[PBEsol on HSE06 geometries] monoclinic ZrO2 (space group P21/c), vacancy of O next to a vacancy of Zr, charge -1, spin 1/2, on the O site with 3 Zr at a mean 2.09 Å, about C1 symmetry, nucleus: Zr with 7 O at 2.02 to 2.29 Å, 2.15 Å from the atom with the most spin (remark: this charge is never the stable one; the isotropic part lacks core polarization): ⁹¹Zr anisotropic hyperfine coupling constant b (A∥ = a + 2b) = 0.55 MHz